According to HISS, an O vacancy near the interface of amorphous SiO2 on amorphous InGaZnO4 (model 2) (0.4 Å into the amorphous SiO2 from interface 1) (remark: one site in one model; a metastable level in HSE06; includes a wider rearrangement of the stack; an unsure charge correction; the same calculation in HSE06 missed its lab check) has a transition level above valence band of amorphous InGaZnO4 (+2/+1) of 2.42 eV.